- gas-phase dissociation CF2=CFCH=CH2 → CH2CCFCF2 + H, parent molecule: 1,1,2-trifluoro-1,3-butadiene: CCSD(T)//ωB97X-D3(BJ) (remark: not checked against measurements) BDE at 0 K 4.55 eV
- the gas-phase dissociation GeH2FCl → GeH2Cl + F: ωB97M-V//ωB97X-D3(BJ) (remark: not checked against measurements) BDE at 0 K 5.35 eV
- gas-phase dissociation MoCp(CO)2(NO) → MoCp(CO)2 + NO: B2GP-PLYP-D3(BJ)//ωB97X-D3(BJ) (remark: not checked against measurements) BDE at 0 K 4.01 eV
- splitting of a free H2NO molecule into neutral NH2 and O fragments: B2GP-PLYP-D3(BJ)//ωB97X-D3(BJ) (remark: not checked against measurements) BDE at 0 K 3.71 eV